Computed values

[GGA-PBEsol] delta-Ni5Ga3: density of states within about 0.2 eV of the Fermi level = 0.498 states/eV per atom
[GGA-PBEsol] Ca4Pd3Zn (space group Pmm2): density of states within about 0.2 eV of the Fermi level = 0.487 states/eV per atom
[r²SCAN] tetragonal yttrium dicarbide, +2% uniaxial strain along [110], other dimensions held: density of states within about 0.2 eV of the Fermi level = 0.245 states/eV per atom, mean Fermi velocity = 9.524 10⁵ m/s, energy relative to the unstrained cell = 3.527 meV/atom, uniaxial stress, positive in tension = 3.950 GPa
[r²SCAN] SrScAg2Ga2 (space group P-3m1), +2.25% uniaxial strain along [0001], other dimensions held: density of states within about 0.2 eV of the Fermi level = 0.489 states/eV per atom, energy relative to the unstrained cell = 3.197 meV/atom, uniaxial stress, positive in tension = 1.987 GPa
[mTASK] YSc2Pd3 (space group P4/mmm), at 2.5 GPa: density of states within about 0.2 eV of the Fermi level = 0.532 states/eV per atom
[GGA-PBEsol] Hf4Mo (space group R-3m): density of states within about 0.2 eV of the Fermi level = 0.876 states/eV per atom
[GGA-PBEsol] CaPdNi (space group Imma): density of states within about 0.2 eV of the Fermi level = 0.751 states/eV per atom, shear modulus (Hill average) = 46.65 GPa, Young's modulus (Hill average) = 122.3 GPa, Poisson's ratio (Hill average) = 0.310, longitudinal speed of sound in a polycrystal = 4.967 km/s, transverse speed of sound in a polycrystal = 2.605 km/s
[SOGGA] Y2FeC (space group Immm), -1% biaxial strain in the (001) plane: density of states within about 0.2 eV of the Fermi level = 0.783 states/eV per atom, mean Fermi velocity = 3.048 10⁵ m/s, spin polarisation near the Fermi level = 6.66 %, largest spin moment on one atom = 0.804 μB, energy relative to the unstrained cell = 2.824 meV/atom, mean in-plane stress, positive in tension = -2.280 GPa
[SCAN] Zr2Mn3Ga (space group R-3m), at 5 GPa: density of states within about 0.2 eV of the Fermi level = 0.801 states/eV per atom
[GGA-PBEsol] WPd3Rh5 (space group Imm2): density of states within about 0.2 eV of the Fermi level = 0.994 states/eV per atom
[LAK] Pd2AuSn4 (space group R-3m), at 2.5 GPa: density of states within about 0.2 eV of the Fermi level = 0.318 states/eV per atom
[LDA (VWN)] Ru2Nb2C3 (space group C2/m): density of states within about 0.2 eV of the Fermi level = 0.378 states/eV per atom